r²SCAN+rVV10 with HSE06 band edges predicts that Fm-3m Au(111) on P-3c1 Mg4Ta2O9(0001), fit 2 (remark: this method failed a lab check: a barrier's change between two metals on one substrate) has an electron Schottky barrier of 4.04 eV and a hole Schottky barrier of 1.84 eV.

r²SCAN+rVV10 with HSE06 band edges predicts that P-6m2 WC(10-10) on F-43m AlSb(100), fit 2 (remark: this method failed a lab check: a barrier's change between two metals on one substrate) has an electron Schottky barrier of 1.17 eV and a hole Schottky barrier of 0.389 eV.

r²SCAN+rVV10 with HSE06 band edges gives the CuAl(001)/tetragonal lead titanate (100) contact (remark: this method failed a lab check: a barrier's change between two metals on one substrate) an electron Schottky barrier of 0.277 eV and a hole Schottky barrier of 2.58 eV.

r²SCAN+rVV10 with HSE06 band edges predicts that the platinum manganese (101)/La$_{2}$Pd$_{2}$O$_{5}$(110) contact (remark: this method failed a lab check: a barrier's change between two metals on one substrate) has an electron Schottky barrier of 0.686 eV and a hole Schottky barrier of 2.17 eV.

r²SCAN+rVV10 with HSE06 band edges predicts that the iron(100)/rubidium manganese fluoride (100) contact (remark: this method failed a lab check: a barrier's change between two metals on one substrate) has an electron Schottky barrier of 2.65 eV and a hole Schottky barrier of 2.83 eV.

r²SCAN with HSE06 band edges predicts that the Sc$_{3}$Si$_{5}$/AlGaSb$_{2}$(110) interface (remark: this method failed a lab check: a barrier's change between two contacts on one III–V crystal; this method failed a lab check: a barrier's change between two nitrides or other such compounds on Si or Ge) has an electron Schottky barrier of 0.386 eV and a hole Schottky barrier of 0.462 eV.

r²SCAN+rVV10 with HSE06 band edges predicts that monolayer antimonene on Cr(110) (remark: this method failed a lab check: a barrier's change between two contacts, against spectra) has an electron Schottky barrier of 0.812 eV and a hole Schottky barrier of 0.657 eV.

r²SCAN+rVV10 with HSE06 band edges gives the YGe(001)/zinc oxide (10$\bar{1}$0) contact (remark: this method failed a lab check: a barrier's change between two metals on one substrate) an electron Schottky barrier of -0.0945 eV and a hole Schottky barrier of 2.62 eV.